Computed values

PW6B95-D3(BJ) on a saddle from the learned potential OrbMol-v2 run on gas-phase oxidative addition Rh(MeCp) + CH4 → RhH(MeCp)(CH3) (remark: not checked against measurements; DFT didn't confirm this saddle) finished: transition-state electronic energy relative to the separated reactants (triplet path, step 1 of 2) = 246.8 kJ/mol
r2SCAN run on lanthanum-doped wurtzite Zn0.67Mg0.33O (4.17% of the cation sites) with 2.08% compensating cation vacancies, zero stress, one Zn29Mg16La2O48 special quasirandom structure (SQS) (remark: not checked against measurements) finished: electromechanical coupling kt² = 14.1 %
PBEsol run on perovskite SrTiO3 with 4 Ca for Sr and 4 Hf for Ti in 8 formula units, one quasi-random cell, stress-free, space group P1, pseudocubic axes a ≤ b ≤ c (remark: the same calculation in PBEsol on the r2SCAN+rVV10 structure missed its lab check) finished: optical permittivity along a = 5.15, optical permittivity along b = 5.09, optical permittivity along c = 5.09
r²SCAN with HSE06 band edges run on paratellurite (O2Te), point defect Cd(Te), under the most favourable growth conditions for the dopant, Δμ_Cd = -2.05 eV and Δμ_Te = -0.97 eV relative to the elemental phases (remark: not checked against measurements) finished: formation energy with Fermi level at valence band top (charge -2) = 5.32 eV, formation energy with Fermi level in mid gap = 1.15 eV
r²SCAN+rVV10//rev-vdW-DF2 run on CH3CCH2/Ti5Si3(0001) with mixed Si/Ti termination (remark: the same calculation in rev-vdW-DF2 missed its lab check; run without spin, with rev-vdW-DF2's change with spin added; the program warned about an electronic state; some starts fell apart, so it may be short-lived) finished: formation energy (against CH4(g) and H2(g)) = 1.32 eV
r²SCAN+rVV10//rev-vdW-DF2 run on O2 adsorbed on Ru(0001) precovered with 2.9 CH2CHCH2 per nm², 1.02 nm² cell (remark: the same calculation in rev-vdW-DF2 missed its lab check on clean surfaces; an adsorbed state may be short-lived) finished: adsorption energy (negative if bound) = -2.35 eV
rev-vdW-DF2//r²SCAN+rVV10 run on initially bare ZrN(100), after replacing 4.8 N per nm² by O, removal of one surface atom as NO(g), 0.84 nm² cell (remark: not checked against measurements; an upper bound) finished: removal energy (at the easiest site found, with any ligands taken from the surface) = 10.70 eV
r²SCAN+rVV10 on rev-vdW-DF2 geometries run on clean RuAl(110) surface, ordered monolayer of the carboxylic acid C7H5F9O2 (R-COOH → RCOO* + ½ H2, R = 1H,1H,2H,2H-perfluorohexyl) (remark: this kind of calculation missed its lab check; r2SCAN+rVV10's magnetism here may be an artefact) finished: packing density with the lowest energy per molecule (out of 2.28, 2.66 and 3.19) = 3.19 molecules/nm²
r²SCAN+rVV10 on r²SCAN geometries run on added Co atom in a-AlN, +3 charge state, Fermi level at the middle of the gap, averaged over supercells using the most stable site in each (remark: not checked against measurements; a learned potential made the glass; an electronic state is unsure; charge or spin leaves the guest in some cells) finished: solution energy (against bulk Co) = 4.04 eV, solution energy (against a free Co atom) = -0.85 eV
TASK run on O vacancy with 2 N in place of 2 O beside it near the interface of Al2SiO5 on GaN(0001), 0.8 Å deep in a-Al2SiO5 on Ga-face GaN (0001), interface 1 (remark: one site in one model; a metastable level in HSE06; involves a charge at which two N have bonded as N2 or its anion; the defect moves or rebonds away from this site; includes a wider rearrangement of the stack; an unsure charge correction; its depth differs with its charge; the same calculation in HSE06 missed its lab check) finished: transition level above valence band of GaN (+2/+1) = 1.82 eV
HSE06 on r²SCAN geometries run on Si in Fd-3m, interstitial tantalum atom at a 90° Shockley partial dislocation, Burgers vector 1/6⟨112⟩, line along ⟨110⟩, glide plane (111), core structure: glide set, with the single-period reconstruction, one defect per 15.4 Å of line (remark: the same calculation in r2SCAN missed its lab check; the clean core has a lower form, which was corrected for) finished: binding energy to the dislocation (positive if they attract, charge 0) = 1.01 eV, binding energy to the dislocation (positive if they attract, charge +1) = 1.01 eV
r2SCAN run on C occupying a Si site at the coincidence-site-lattice Σ5 (310)[001] symmetric tilt boundary in fluorite NiSi2, solute concentration at the boundary of 1 atom/0.92 nm² (remark: not checked against measurements; the fracture surfaces are metastable; a lower, rearranged form isn't counted; the cut leaves faces that lie above the crystal's plain ones) finished: free-surface segregation energy from its most stable form, off the lattice sites beside an empty Si site, in bulk NiSi2 (negative if bound) (solute at its most stable site on either fracture surface) = -2.31 eV
PBEsol ΔSCF on r²SCAN+rVV10 geometries run on amorphous HfO2 with a surface OH density of 6.7 nm⁻², surface Hf atom (bonded to 6 O, and to O of the adsorbate; 3.0 Å below the adsorbate-free surface's top heavy atom) beside the adsorbed product of the step O-Hf(C5H5)(NMe2)2* + H2O → O-Hf(C5H5)(NMe2)(OH)* + HNMe2 (earlier: HfCp(NMe2)3 binds at O-H and loses NMe2 as HNMe2), at a coverage of 0.84/nm² (remark: its lab check passed, but had no case like this; one small patch, and a learned potential made the glass; its calibration, in a metal, may not carry over; the product may have lower forms; less sure for a transition metal in a compound) finished: core-level Hf 4f7/2 binding energy (from the vacuum level of the adsorbate-free surface, calibrated to one measured line) = 20.63 eV
rev-vdW-DF2 run on hydroxylated α-cristobalite SiO2(101) (single silanols, 4.9 OH/nm²), band of the bend of OH bonded to Si (mixed with the motion of the slab's own bonds; Si-O stretch of OH bonded to Si; 2 modes per cell) at the reacting site before the step O-HfCl3* + H2O2 → O-HfCl2(OOH)* + HCl (earlier: HfCl4 binds at O-H and loses Cl as HCl), cell area 1.6 nm² (remark: not checked against measurements; less sure, as it couples to atoms that were held) finished: infrared intensity (per cell, field normal to the surface) = 130 km/mol
optB88-vdW on rev-vdW-DF2 geometries run on bare W(110) substrate, ordered monolayer of the thiol C6HF5S (R-SH → RS* + ½ H2, R = pentafluorophenyl), grafting density 3.54 molecules/nm², 2 per simulation cell (remark: not checked against measurements; noisy by about 0.05 eV) finished: work function of the uncoated surface = 5.06 eV
PBEsol run on Hf0.5Zr0.5O2:(Mg,W) in the polar Pca2₁ phase, on 3.12% and 3.12% of cation sites respectively, at zero stress, one Hf15Zr15MgWO64 SQS realization, spatially uniform switching, roles of polar and spacer layers exchanged (remark: not checked against measurements; another path to the same state is lower) finished: switching barrier = 77.3 meV per formula unit
HSE06 ΔSCF on r²SCAN geometries run on amorphous Ga-Zn-O with Ga:Zn = 2:1, O atom (of those within 4 Å) whose 1s level changes most at an O vacancy (charge +2) (remark: not checked against measurements; a learned potential made the glass; without the cell's charged background, about 0.2 eV higher per unit of positive charge; some sites include a lasting rearrangement of the glass) finished: core-level O 1s binding-energy shift (relative to its element's mean in the defect-free film, mean over the 3 sites where it's bonded to 3 Ga and 1 Zn) = 0.54 eV, core-level O 1s binding-energy shift (relative to its element's mean in the defect-free film, mean over the 3 sites where it's bonded to 1 Ga and 3 Zn) = 0.34 eV
a mean-field microkinetic model on optB88-vdW//rev-vdW-DF2 (worse than guessing on published processes) run on thermal ALD of TiN on N/Ti-terminated TiN(100) from TiCpCl3, then (CH3)2NNH2, doses: 10 Pa for 2 s then 100 Pa for 10 s, with 5 s purges (remark: this model missed its lab check; the model lacks some of a nitride's states, so a lack of growth may be false; the model has no sink for the precursor's carbon, so any that stays limits growth; self-limited growth) finished: net N growth per cycle (400 °C) = 0.16 atoms/nm², net Ti growth per cycle (400 °C) = 0.16 atoms/nm²
LAK with a full core hole on r²SCAN geometries run on amorphous In-Ga-Zn oxide (In:Ga:Zn = 3:2:1), O atom (neighbours Ga at 1.88 Å (which has 4 O), In at 2.13 Å (6 O), In at 2.26 Å (6 O)), defect-free, quenched sample 5, 1 eV broadening, energy scale calibrated to ZnO's measured peak (remark: not checked against measurements; a learned potential made the glass) finished: peak cross-section of the O K-edge absorption (the only peak) = 1.22 Mb
HISS run on a regular Si-O bond near the interface of SiO2 on the polar faces of 4H-SiC (model 3), 0.2 Å into the amorphous SiO2 from interface 1, the Si face, (0001), of 4H-SiC against SiO2, total charge 0, reaction: Si-O + H2 → Si-H + H-O (remark: one path at one site in one model; not checked against measurements) finished: forward barrier = 2.19 eV, reverse barrier = 2.07 eV, reaction energy (final less initial state) = 0.12 eV
LAK with a full core hole on r²SCAN geometries run on amorphous In-Ga-Zn oxide (In:Ga:Zn = 4:1:1), O atom (of a hydroxyl; neighbours Ga at 1.93 Å (which has 5 O), In at 2.25 Å (6 O); H at 0.971 Å; 0.97 Å from the defect) at interstitial H (charge +1; as a hydroxyl; nearest metals Ga at 2.3 Å, Ga at 2.6 Å, In at 2.7 Å, Zn at 3.2 Å and In at 3.2 Å) (remark: such values missed their lab check; a learned potential made the glass) finished: shift of the onset of the O K-edge absorption (relative to the same atom without the defect) = 1.58 eV, shift of the centroid of the O K-edge absorption (relative to the same atom without the defect) = 1.19 eV
harmonic transition-state theory on rev-vdW-DF2 run on reaction Al(C2H5)(EtCp)* → Al(C2H5)* + (EtCp)* on Al/Ir-terminated IrAl(110) (remark: this method missed its lab check on barriers; an adsorbate's ring lies on the surface, and has nearly left its metal) finished: log10 of the forward rate constant in s⁻¹ (200 °C) = 9.4, log10 of the forward rate constant in s⁻¹ (300 °C) = 10.2, log10 of the forward rate constant in s⁻¹ (400 °C) = 10.7
harmonic transition-state theory on optB88-vdW//rev-vdW-DF2 run on reaction Pt(MeCp)(CH3)3* → Pt(cyclo[C(CH2)CHCHCHCH])(CH3)3* + H* on Pt(111) (remark: the same calculation in rev-vdW-DF2 missed its lab check on barriers) finished: log10 of the forward rate constant in s⁻¹ (200 °C) = 5.5, log10 of the forward rate constant in s⁻¹ (300 °C) = 6.9, log10 of the forward rate constant in s⁻¹ (400 °C) = 7.8, log10 of the reaction probability per collision from the gas (300 °C) = 0.0
RPBE on rescaled r²SCAN geometries run on Mo2N in I4_1/amd, freestanding 0.85 nm thick membrane with (100) surface orientation, made, 4-atomic-layer-thick film (remark: not checked against measurements) finished: excess energy over the bulk crystal (0 K) = 0.292 eV/atom, excess energy per nominal surface area (0 K) = 1.64 J/m²
ωB97M-V/SMD//B3LYP-D4 run on first transition state in the aqueous cleavage of the Si-O bond of Si(OH)3-OH by OH⁻ with N(CH3)4⁺, 3 further explicit waters, etchant at 1 mol/L, its parts already together, associative path; at this point: Si-O forms finished: Si-O Wiberg bond order (bond to the leaving group) = 0.66, intrinsic atomic orbital charge on the central Si = 1.89 e, intrinsic atomic orbital charge on the leaving O = -0.94 e, Si-O Wiberg bond order (forming bond) = 0.22
RPBE run on Al-site Nb at the [1-10] symmetric tilt Σ3 (111) grain boundary in CsCl-type RhAl, solute concentration at the boundary of 1 atom/0.61 nm² (remark: not checked against measurements) finished: segregation energy from a substitutional site in bulk RhAl (negative if bound) (most stable site) = -0.38 eV
PBE0-D3(BJ)/SMD//B3LYP-D4 run on Si–Ge bond cleavage in SiH2(GeH3)-GeH3 (a cluster model of SiGe) by NH2O⁻ in aqueous solution, 3 extra explicit H2O, [etchant] = 1 M, associative pathway (remark: this method missed its lab check; the change with temperature is unreliable; ωB97M-V's barriers for Ge and SiGe are far above those from measured etch rates) finished: log10 of the Eyring rate per bond in s⁻¹ (80 °C, 1 mol/L of etchant) = 4.8
r2SCAN run on amorphous In-Ga-Zn oxide (In:Ga:Zn = 1:4:1), Ga atom (bonded to 4 O; 3.95 Å from the defect) at interstitial H (charge +1; as a hydroxyl; nearest metals Ga at 2.4 Å, Ga at 2.4 Å, Ga at 2.8 Å, Zn at 3.0 Å and Ga at 3.1 Å) (remark: such values missed their lab check; a learned potential made the glass) finished: quadrupole coupling C_Q of ⁷¹Ga = -18.0 MHz, field-gradient asymmetry η = 0.86
r2SCAN run on excess hydrogen atom in a-Ti47N33O20, not ZPE-corrected, mean across cells (remark: not checked against measurements; a learned potential made the glass) finished: solution energy at the most stable site (per atom, from H2 gas) = -0.55 eV
DD-r²SCAN run on cubic O3Y2 in Ia-3, point defect Bi(Y), Y site type: 6 × O at mean 2.28 Å, spin polarization 1 μB at q = -1 and 0 μB at q = -2, metastable minimum used for q = -1 (remark: one charge is never the lowest (negative U); such values missed their lab check) finished: vertical emission energy if radiative (electron capture at charge -1) = 0.43 eV, vertical photoionization energy (electron release from charge -2) = 2.81 eV
HSE06 on r²SCAN geometries run on amorphous indium gallium zinc oxide with an atomic ratio of In:Ga:Zn = 2:1:3, O atom (bonded to 1 In and 3 Zn; 3.22 Å from the defect) at an O vacancy (charge 0; the missing O was bonded to 2 In, 1 Ga and 1 Zn; nearest metals In at 1.7 Å, Zn at 1.9 Å, Ga at 2.1 Å, In at 2.7 Å and Zn at 3.7 Å) (remark: such values missed their lab check; a learned potential made the glass) finished: quadrupole coupling C_Q of ¹⁷O = 2.40 MHz
binary-encounter-Bethe (BEB) theory on G0W0 levels//ωB97X-D3(BJ) run on gaseous BH(NH2)2, name: diaminoborane (remark: this method missed its lab check) finished: peak total electron-impact ionization cross section = 7.86 Å²